When BaTeS₃ [Pnma] is calculated with WC (remark: doubtful: it includes the strain energy of another functional's geometry), the formation enthalpy is -0.97 eV/atom. We ran PET-OMAD-S (machine-learned potential) on Ta₂W₃Al₆ [Amm2] and found that its mean atomic volume is 15.5 Å³ per atom. When a neutral B interstitial in CaY2SnN [P4/mmm] (30-atom cell) is calculated with r²SCAN, the electronic density of states near the Fermi level (within about 0.4 eV) is 0.311 states/eV per atom. When a two-dimensional crystal of GaAlS₃ is calculated with HSE12s, the computed max. energy gap near EF is 3.998 eV and the computed energy of the lowest unoccupied state relative to the highest occupied state is 3.998 eV. We ran r²SCAN on Hf₆ZrN₇ [C2/m] and found that its length of lattice vector a is 5.550 angstrom, its lattice constant b is 3.204 angstrom and its lattice constant c is 18.45 angstrom. We ran PET-MAD-S 1.6 (machine-learned potential) on ZnGa₂PoTe₃ [Cm] and found that its mean atomic volume is 31.1 Å³ per atom. We ran PBEsol+DMFT on MgMoFe4 [F-43m] and found that its maximum long-time d-shell magnetic moment in the paramagnetic phase is 1.081 Bohr magnetons and its maximum short-time (τ = 0) d-shell moment is 2.073 Bohr magnetons. We ran HSE06 on Y₃Pt₂AgIn₃ [P-62m] and found that its electronic density of states near the Fermi level (within about 0.2 eV) is 0.409 states/eV per atom. When a neutral Ni-site vacancy (V_Ni) (12-fold site) in Ni₅Si₂ [Cccm] (28-atom cell) is calculated with HSE06, the electronic density of states near the Fermi level (within about 0.4 eV) is 0.318 states/eV per atom. We ran N12 on a two-dimensional crystal of Sc₂O₂ClBr [Pmm2] (2 layers) and found that its me* is 1.23 mₑ. When CsRbAg₂S₆ [C2] is calculated with GGA-PBEsol, the formation enthalpy is -0.45 eV/atom. We ran HSE06 on neutral N in an interstitial position (Nᵢ) in PtAg₇ [Fm-3m] (32-atom cell) and found that its electronic density of states near the Fermi level (within about 0.4 eV) is 0.226 states/eV per atom. We ran PBEsol+DMFT on RuPtO₄ [I4₁md] and found that its maximum long-time d-shell magnetic moment in the paramagnetic phase is 0.762 Bohr magnetons and its maximum short-time (τ = 0) d-shell moment is 1.661 Bohr magnetons. When a Sn substitutional on Al (Sn_Al) in CuZn₂AlTe₄ [I-42m] (1 in 5) is calculated with SOGGA (remark: doubtful: it includes the strain energy of another functional's geometry), the substitution energy E_sub is 1.25 eV. When Cr substituting for Sc in thortveitite (Sc2Si2O7) [C2/m] (1 in 8) is calculated with vdW-DF-cx, the computed max. energy gap near EF is 2.112 eV and the computed energy of the lowest unoccupied state relative to the highest occupied state is 2.112 eV. We ran HSE06 on a Pd substitutional on Si (Pd_Si) (site 6 of 8) in 24R-SiC (12.5% Pd) and found that its computed energy of the lowest unoccupied state relative to the highest occupied state is 0.000 eV and its largest on-site spin moment is 0.016 Bohr magnetons. When ZrPd₂Sn [Fm-3m] is calculated with optB88-vdW, the electronic density of states near the Fermi level (within about 0.4 eV) is 0.469 states/eV per atom. We ran r²SCAN on the Y₅IrZn₄ (110) surface [P4/mmm] (4.9 Å film) and found that its electronic density of states near the Fermi level (within about 0.2 eV) is 0.994 states/eV per atom. We ran HSE06 on ScCuSe₂ [C2/m] and found that its mean atomic volume is 21.1 Å³ per atom. When a neutral Mo vacancy (site 1 of 3) in NbMo3S4Se4 [Pmm2] (24-atom cell) is calculated with HSE12s, the electronic density of states near the Fermi level (within about 0.4 eV) is 0.501 states/eV per atom. We ran PET-MAD-S 1.6+D3(BJ) (machine-learned potential) on InGaSb₂ [I-42d] and found that its arithmetic mean of the Voigt and Reuss shear moduli is 24.67 GPa, its modulus of elasticity (Hill average) is 62.89 GPa, its second-order elastic constant C11 is 68.96 GPa, its second-order elastic constant C12 is 35.82 GPa, its second-order elastic constant C13 is 35.64 GPa and its second-order elastic constant C33 is 66.88 GPa. When a two-dimensional crystal of Mo₄TeSe₂S₅ is calculated with TASK, the computed E_gap is 1.78 eV. When the Ti₂Co₃Al₂ (11-20) surface [R3m] (6.9 Å film) is calculated with r²SCAN (remark: doubtful: the cells may differ in a second way, such as a distortion that only some of them made, so their differences needn't come from the stated change), the electronic density of states near the Fermi level (within about 0.2 eV) is 0.659 states/eV per atom. When the (10-11) surface of AlB2-type HfB2 [P6/mmm] (14.9 Å film) is calculated with r²SCAN, the mean nearest-neighbour distance is 2.017 angstrom, the film thickness measured between the outermost atomic centers is 13.35 angstrom and the shortest nearest-neighbor distance is 1.766 angstrom. We ran HSE06 on BaHfAs2 [C2/m] and found that its mean atomic volume is 26.6 Å³ per atom. We ran GGA-PBEsol on a thin (10-10)-oriented layer of KCoCl₃ (about 12 Å thick (on the ordered crystal's own axes), with Rb for the outermost K) and found that its work function φ is 4.43 eV. We ran HSE06 on a neutral Ni antisite on the Ge site (Ni_Ge) (next to 3 Co and 7 Ni) in CoNiGe [Pmc2₁] (24-atom cell, from the pure elements) (remark: doubtful: it includes the strain energy of another functional's geometry) and found that its E_form is -2.93 eV. We ran r²SCAN on the U₄ReOsAl₆ (10-10) surface [P-3m1] (13.6 Å film) (remark: doubtful) and found that its work function φ is 3.70 eV. We ran r²SCAN on a Ca substitutional on Mg (Ca_Mg) in MgCd₃Zn₂O₆ [R3] (1 in 4) and found that its computed max. energy gap near EF is 0.827 eV and its computed energy of the lowest unoccupied state relative to the highest occupied state is 0.827 eV. When the (110) surface of ScRuNiZn [F-43m] (4.3 Å film) is calculated with HSE06, the work function φ is 3.35 eV. We ran GGA-PBEsol on BaIrGeO₆ [P312] (remark: not the ground state; doubtful) and found that its mean atomic volume is 14.4 Å³ per atom. When the RbSnInCl₆ (11-20) surface [P312] (10.6 Å film) is calculated with MS1 (remark: doubtful: it includes the strain energy of another functional's geometry), the surface energy γ is 0.09 J/m².